compound, space group, system, method, remark, ΔE_sub [eV]
cubic pyrochlore Ca2Ta2O7, -, "Er substitutional on Ca, substitution level 1/8", PBEsol, -, -0.22
PdAl, P213, "Zr substituting for Pd, 1 in 16", LDA, doubtful: it includes the strain energy of another functional's geometry, 2.43
CaYS2, R-3m, "Mg substituting for Ca, 1 in 7", PET-OMat-S (machine-learned potential), -, 1.90
Co3N, P6322, "H substituting for N, 1 in 6", WC, doubtful: it includes the strain energy of another functional's geometry, 0.55
tetragonal Al2AsSb, "I-42d, No. 122", "Ga substitutional on Al, substitution level 1/20", SevenNet-0 (machine-learned potential), -, 0.15
double perovskite NaLa2RuO6, -, "Rh substitutional on Ru, substitution level 1/4", r2SCAN+rVV10, not the ground state; doubtful, 1.79
Mg2GeO4, Fd-3m, "Lu substituting for Mg, 1 in 8", PBEsol, -, 0.34
trigonal Mo2C, "P-31m, No. 162", "Au substitutional on Mo, substitution level 1/18", LDA, doubtful: it includes the strain energy of another functional's geometry, 2.61
tetragonal BaCaMg, "I4mm, No. 107", "Ag substitutional on Mg, substitution level 1/9", PET-OMat-S (machine-learned potential), -, -0.40
trigonal WH, "P-3m1, No. 164", "Mo substitutional on W, substitution level 1/18", r2SCAN+SOC, doubtful: it includes the strain energy of another functional's geometry, -0.38
orthorhombic BaVO3Cl, "Pnma, No. 62", "I substitutional on Cl, substitution level 1/8", r²SCAN, -, 1.77
BiGaO2S, P4mm, "As substituting for S, 1 in 6", WC, doubtful: it includes the strain energy of another functional's geometry, 2.58
monoclinic ZnMoO4, -, "Hg substitutional on Zn, substitution level 1/4", HSE06, doubtful: it relaxed to a cell whose proportions differ from the given one's by over 8%, 2.96
B2 CoGa, Pm-3m, "Na substituting for Co, 1 in 16", r²SCAN, "doubtful: the cells may be in different spin or electronic states, so their differences needn't come from the stated change", 1.53
tetragonal Zr4RhGe, "I422, No. 97", "Y substitutional on Zr, substitution level 1/16", r²SCAN, -, 0.42
orthorhombic HHgOF, "P212121, No. 19", "Sb substitutional on Hg, substitution level 1/8", SCAN+rVV10, doubtful: it includes the strain energy of another functional's geometry, -1.59
tetragonal Ag3Al5, "P4mm, No. 99", "Ge substitutional on Al (site 5 of 5), substitution level 1/20", SOGGA, -, 0.40
tetragonal YAgIn5, "P4/mmm, No. 123", "Cu substitutional on Ag, substitution level 1/4", PBEsol, -, 0.02
trigonal Sc5AlN6, "P-3m1, No. 164", "Y substitutional on Sc (site 3 of 3), substitution level 1/20", PBEsol, -, 1.20
orthorhombic Nb6WIr, "Amm2, No. 38", "Ti substitutional on Nb (site 1 of 4), substitution level 1/24", PBEsol, -, 0.10
PdCoO2 delafossite, -, "Ru substitutional on Pd, substitution level 1/7", HSE06, doubtful: it includes the strain energy of another functional's geometry, 0.85
rhombohedral Mg2ScBiO6, "R3, No. 146", "Sn substitutional on Sc, substitution level 1/7", SCAN+rVV10, doubtful: it includes the strain energy of another functional's geometry, 5.22
rhombohedral GaAlS3, "R32, No. 155", "P substitutional on S (site 1 of 2), substitution level 1/24", AM05, doubtful: it includes the strain energy of another functional's geometry, 2.17
Ta3B4, Immm, "Sn substituting for Ta (7-fold site), 1 in 15", r2SCAN+D3(BJ)+SOC, doubtful: it includes the strain energy of another functional's geometry, 5.50